compound  system  theory  remark  isotropic ¹⁷O hyperfine coupling [MHz]  principal ¹⁷O hyperfine value (smallest in size) [MHz]  principal ¹⁷O hyperfine value (middle in size) [MHz]  principal ¹⁷O hyperfine value (largest in size) [MHz]
a-InGaO (In:Ga = 1:5)  O atom (neighbours Ga at 1.89 Å (which has 3 O), Ga at 1.91 Å (4 O), Ga at 2.04 Å (5 O); 2.72 Å from the defect) at an O vacancy holding one H (charge 0; as H on metal; the missing O was bonded to 3 Ga; nearest metals Ga at 1.8 Å, Ga at 2.0 Å, Ga at 2.7 Å, Ga at 3.1 Å and Ga at 3.4 Å)  HSE06 on r2SCAN geometries  not checked against measurements; a learned potential made the glass; this form is never the stable one in HSE06  -96.0  -83.0  -84.0  -121
a-InGaZnO4 (cooling rate 270 K/ps)  O atom (neighbours Ga at 1.89 Å (which has 4 O), Zn at 2.06 Å (4 O), In at 2.27 Å (4 O), In at 2.45 Å (5 O); 2.45 Å from the defect) at an O vacancy (charge +1; the missing O was bonded to 3 In and 1 Ga; nearest metals In at 1.5 Å, In at 2.1 Å, In at 2.4 Å, Ga at 2.8 Å and In at 3.6 Å)  HSE06 on r2SCAN geometries  not checked against measurements; a learned potential made the glass; this form is never the stable one in HSE06  -59.5  -52.9  -53.1  -72.6
non-crystalline In–Ga–Zn oxide with [In]:[Ga]:[Zn] = 1:2:1  O atom (neighbours Ga at 1.84 Å (which has 4 O), Zn at 2.06 Å (4 O), In at 2.25 Å (6 O); 2.88 Å from the defect) at interstitial H (charge 0; as H on metal; nearest metals Zn at 1.6 Å, Ga at 2.6 Å, Zn at 3.2 Å, Ga at 3.4 Å and In at 3.4 Å)  r²SCAN  a learned potential made the glass; the structure isn't a minimum in HSE06; this form is never the stable one in HSE06  -30.9  -15.4  -15.6  -61.7
glassy Ga2O3  O atom (neighbours Ga at 1.87 Å (which has 4 O), Ga at 1.88 Å (5 O), Ga at 1.92 Å (3 O); 2.99 Å from the defect) at an O vacancy (charge +1; the missing O was bonded to 3 Ga; nearest metals Ga at 1.7 Å, Ga at 2.0 Å, Ga at 2.3 Å, Ga at 3.1 Å and Ga at 3.2 Å)  HSE06 on r2SCAN geometries  not checked against measurements; a learned potential made the glass; this form is never the stable one in HSE06  -59.9  -47.8  -47.9  -83.9